Calculated properties

Formula & Symmetry & System & Theory & Defect formation enthalpy ΔH$_f$ [eV] \\
\hline
Si2CGe & Pm & neutral Ge vacancy (site 3 of 3), 24-atom cell, from the pure elements & PET-OMat-S (machine-learned potential) & 1.26 \\